crystal; case; functional; remark; result
substrate-free ZrO2 film with a thickness of 5 cation layers, cut parallel to the (111) plane of the polar Pca21 crystal; c as the polar axis, biaxial strain of -1.5%, OH⁻/H⁺ adsorbed on the positive/negative polar surfaces, 1 each per 44 Å²; r2SCAN+rVV10; "not checked against measurements; the bare film is only metastable"; total-energy change per pair of compensating surface charges, relative to the bare film, with H2O consumed (negative if favored) -2.550 eV
Ar at the Σ13 (320)[001] symmetric tilt grain boundary in fcc Cu; Cu substitutional site, 0.7 Å off the boundary plane, 1 solute/0.69 nm²; DFT (r2SCAN); this method missed its lab check; E_seg vs. substitutional solute in bulk Cu (E_seg < 0: segregation favored) -1.06 eV
bare AlN(10-10) surface; ordered monolayer of the phosphonic acid C7H9O3P (R-PO(OH)2 → RPO3H* + H*, R = benzyl, H* on a surface anion), 4.32 molecules/nm², 2 per cell; r2SCAN+rVV10 on rev-vdW-DF2 geometries; "this kind of calculation missed its lab check; such changes were mostly too negative; protons moved, so the layer isn't quite the equation's product; the molecules pull a cation off the surface, and may etch it"; change in work function after coating, taken as the vacuum-level step with band bending neglected 0.31 eV
Si(110) surface with all other sites capped by H; band of the antisymmetric Ga-Cl stretch of Cl bonded to Ga (one mode per cell) at the reacting site after the step GaCl3(g) → GaCl2* + Cl* (at two bonded surface atoms (bare Si and bare Si)), cell covering 1.3 square nanometres; DFT-PBEsol; the product may have lower forms; average interatomic distance in the bonds that stretch 2.146 Å